Simulation summary

Calculations on the (101) face of VRuAg2 (#129) (8.6 Å thin film) with rev-vdW-DF2 yield an average DOS within approximately ±0.2 eV of the Fermi level of 0.499 states/eV per atom.
Calculations on Ti4BiN2S (P-6m2) with r2SCAN+SOC yield an average DOS within approximately ±0.4 eV of the Fermi level of 0.499 states/eV per atom.
Calculations on a neutral Ge-on-Sn antisite (next to 3 Ge and 1 Sn) in SnSiGe2 (Pm) (32-atom cell, from the pure elements) with vdW-DF3-opt2 (remark: doubtful: it includes the strain energy of another functional's geometry) yield a defect formation enthalpy ΔHf of -0.15 eV.
With DFT (r2SCAN), we obtain for the (11-20) face of BaMnWO6 (#149) (5.1 Å thin film) a VBM depth below vacuum of 6.56 eV.
Calculations on Cu4Zn4Al (I4/mmm) with SCAN+rVV10 yield an average DOS within approximately ±0.4 eV of the Fermi level of 0.233 states/eV per atom.
Calculations on the (110) face of ZrRhZnIn (#216) (4.6 Å thin film) with hybrid DFT (HSE06) yield a calculated band-gap energy of 0.00 eV.
With DFT (PBEsol), we obtain for the (001) face of ScW (#129) (22.5 Å thin film) an E_vac − EF of 3.08 eV.
With DFT (PBEsol), we obtain for CeRuSn (C2/m) a volume per atom of 22.1 Å^3/atom.
With MS1, we obtain for the (101) surface of Rb2OsO4 (I-42m) (5.1 Å film) an E_vac − E_CBM of 1.98 eV.
Calculations on As14Be2Te19 (#1) (large pair separation) with SCAN+rVV10 (remark: doubtful: it includes the strain energy of another functional's geometry) yield a pair binding energy (negative = bound) of -2.458 eV.
With TM, we obtain for the (001) surface of IrAsTe (P21/c) (15.5 Å film) a VBM depth below vacuum of 4.90 eV.
Calculations on a free-standing 2D crystal of ZrSe2 (#186) (4-layer stack) with HSE06+D3 yield a mean nearest-neighbor separation of 2.684 Å, a separation of the outermost nuclei along the surface normal of 22.42 Å and an average layer spacing d_avg of 6.429 Å.